compound  system  method  remark  result
SiH3SiH2SiH2 adsorbed on the Co/Si-terminated (100) surface of CoSi precovered with 3.2 Me-amd per nm²  1.56 nm² cell, Me-amd: N,N'-dimethylacetamidinate  rev-vdW-DF2  the layer has a lower arrangement that the search missed  shortest silicon-silicon bond from adsorbate to surface 2.30 Å; closest Si(ads)–Co(surf) contact 2.38 Å; closest H(ads)–Co(surf) contact 1.61 Å; longest Si-H bond length in the adsorbate 1.67 Å; maximum Si–Si bond distance in the adsorbate 2.38 Å
SiH2Cl adsorbed on (112)-oriented, Si-terminated tetragonal WSi2 after prior adsorption of 12.9 O atoms/nm²  1.24 nm² cell  rev-vdW-DF2  the surface itself rearranges; may include a further rebuilding of the surface  shortest silicon-silicon bond from adsorbate to surface 2.42 Å; longest Si-H bond length in the adsorbate 1.57 Å; intramolecular Si–Cl bond length of the adsorbed species 2.06 Å
atomic Si adsorbed on Si-terminated PtSi(011) (axes b < a < c) precovered with 15.8 Si per nm²  1.58 nm² cell  rev-vdW-DF2  the search may have missed a lower arrangement of the layer  shortest silicon-silicon bond from adsorbate to surface 2.40 Å
adsorbed SiH3SiH2 on Si-terminated NiSi2(111) carrying 8.7 pre-adsorbed Cl per nm²  1.15 nm² cell  rev-vdW-DF2  the surface itself rearranges; the layer rearranges into a higher form than its reference, and a lower one may exist  shortest silicon-silicon bond from adsorbate to surface 2.39 Å; longest Si-H bond length in the adsorbate 1.50 Å; intra-adsorbate Si–Si bond length 2.35 Å
SiH2I adsorbed on Si-terminated TaSi2(10-12) precovered with 7.9 Br per nm²  1.53 nm² cell  rev-vdW-DF2  the surface itself rearranges; the layer rearranges into a higher form than its reference, and a lower one may exist; an adsorbed state may be short-lived; the layer has a lower arrangement that the search missed; may include a further rebuilding of the surface  shortest silicon-silicon bond from adsorbate to surface 2.40 Å; longest Si-H bond length in the adsorbate 1.49 Å; intramolecular Si–I bond length of the adsorbed species 2.49 Å
SiH2CH3 adsorbed on Ru/Si-terminated CsCl-type RuSi(110) precovered with 8.2 CH3 per nm²  0.97 nm² cell  rev-vdW-DF2  the surface itself rearranges; the layer rearranges into a higher form than its reference, and a lower one may exist  shortest silicon-silicon bond from adsorbate to surface 2.29 Å; closest Si(ads)–Ru(surf) contact 2.40 Å; closest H(ads)–Ru(surf) contact 1.66 Å; intramolecular C–H bond length of the adsorbed species 1.10 Å; intramolecular C–Si bond length of the adsorbed species 1.91 Å; intramolecular Si–H bond length of the adsorbed species 1.83 Å